Q: What does r²SCAN give for Au2RhLa5N (space group No. 36)?
A: The minimum La–N interatomic distance is 2.27 Å, the minimum La–Rh interatomic distance is 2.72 Å and the minimum La–Au interatomic distance is 3.15 Å.

Task: estimate the r²SCAN result for Zn2Ru2Cr (space group No. 139).
Answer: minimum Cr–Ru interatomic distance 2.54 Å and nearest-neighbour Zn–Zn distance 2.60 Å

Task: estimate the r²SCAN result for Zn2PtPdLa (space group No. 44).
Answer: minimum Pd–Zn interatomic distance 2.51 Å, minimum Pt–Zn interatomic distance 2.53 Å, nearest-neighbour Zn–Zn distance 2.59 Å and minimum La–Pt interatomic distance 3.03 Å

Task: estimate the r²SCAN result for La8Ir4Pt (space group C2/m).
Answer: minimum La–Ir interatomic distance 2.82 Å and minimum La–Pt interatomic distance 2.94 Å

Task: estimate the r²SCAN result for La2MnPt3Ga4 (space group P-4m2).
Answer: minimum Pt–Ga interatomic distance 2.53 Å, minimum Mn–Ga interatomic distance 2.59 Å and minimum La–Pt interatomic distance 3.26 Å

Q: What does r2SCAN+U+rVV10 give for Hg2In3TiCl6 (space group C2/m)?
A: The minimum Ti–Cl interatomic distance is 2.42 Å and the minimum Hg–In interatomic distance is 2.74 Å.

Q: What does r²SCAN give for BaHg2B2O6 (space group No. 2)?
A: The minimum B–O interatomic distance is 1.34 Å, the minimum Hg–O interatomic distance is 2.09 Å and the minimum Ba–O interatomic distance is 2.63 Å.

Task: estimate the r²SCAN result for Al5ZnAg6 (space group No. 12).
Answer: minimum Ag–Al interatomic distance 2.78 Å and minimum Ag–Zn interatomic distance 2.79 Å

Q: What does r²SCAN give for YLiAs2O7 (space group No. 5)?
A: The minimum As–O interatomic distance is 1.66 Å, the minimum Y–O interatomic distance is 2.19 Å and the minimum Li–O interatomic distance is 2.20 Å.

Task: estimate the r²SCAN result for NiCu2Zn9 (space group P-1).
Answer: nearest-neighbour Zn–Zn distance 2.56 Å, minimum Cu–Zn interatomic distance 2.59 Å and minimum Ni–Zn interatomic distance 2.60 Å

Q: What does r²SCAN give for Rh5Mg3B2 (space group No. 127)?
A: The minimum Rh–B interatomic distance is 2.13 Å, the minimum Mg–B interatomic distance is 2.63 Å and the minimum Mg–Rh interatomic distance is 2.63 Å.

Q: What does r²SCAN give for MnYb2S4 (space group No. 227)?
A: The minimum Mn–S interatomic distance is 2.43 Å and the minimum Yb–S interatomic distance is 2.70 Å.

Task: estimate the r²SCAN result for AgNa2As (space group No. 63).
Answer: minimum Ag–As interatomic distance 2.54 Å and minimum Na–As interatomic distance 3.03 Å

Q: What does r²SCAN give for Li3TbBi2 (space group P-3m1)?
A: The minimum Li–Bi interatomic distance is 2.78 Å, the nearest-neighbour Li–Li distance is 2.89 Å and the minimum Tb–Bi interatomic distance is 3.23 Å.

Q: What does r²SCAN give for Zr2Tl5F13 (space group No. 12)?
A: The minimum Zr–F interatomic distance is 2.05 Å and the minimum Tl–F interatomic distance is 2.66 Å.

Task: estimate the r²SCAN result for Yb2TeO6 (space group P321).
Answer: minimum Te–O interatomic distance 1.92 Å and minimum Yb–O interatomic distance 2.17 Å